Simulation summary

HISS run on V_O with NH added, near the amorphous HfO2/amorphous InGaZn4O7 interface, 0.2 Å from interface 1 on the amorphous HfO2 side (remark: one site in one model; shallow levels aren't counted; the passivant doesn't stay bonded at the defect; the defect moves or rebonds away from this site; a nearby site is lower; a lower state of another sort isn't counted; includes a wider rearrangement of the stack; a more oxidized form may be more stable; its depth differs with its charge) finished: most stable defect charge state with the Fermi energy at the amorphous InGaZn4O7 valence-band edge = 6 e